Q: What does transition-state theory on optB88-vdW//r²SCAN+rVV10 give for the reaction [C2H5S]* + HfCl4 → Cl* + [C2H5S]HfCl3 at a full inhibitor layer of diethyl sulfide (bound by Et2S → C2H5S* + C2H5*; 2.5 per nm²) on bare Ru(0001) (1.57 nm² cell, gas at 10 Pa) (remark: not checked against measurements; from a constrained structure, not a true saddle; the products lie above the transition state; the separated products may be too high; with estimated vibrations)?
A: The log10(net TOF / s⁻¹) at 150 °C, without competing reactions is -10.0, the log10(net TOF / s⁻¹) at 250 °C, without competing reactions is -5.0 and the log10(net TOF / s⁻¹) at 350 °C, without competing reactions is -3.3.

Q: What does DD-PBE0 on HSE06 geometries give for an Al substitutional on Ti (Al(Ti)) in anatase titanium(IV) oxide (charge 0, spin 1/2, about Cs symmetry, nucleus: O with 2 Ti at 1.88 to 2.00 Å and 1 Al at 1.89 Å, 2.65 Å from the atom with the most spin, mean of 2 alike) (remark: a lower, rearranged state exists)?
A: The Fermi contact hyperfine coupling a_iso of ¹⁷O is -8.26 MHz, the anisotropic ¹⁷O hyperfine coupling constant b (A∥ = a + 2b) is -7.24 MHz, the ¹⁷O quadrupole coupling constant is -1.16 MHz and the net spin within the atom's Voronoi cell is 0.042 electrons.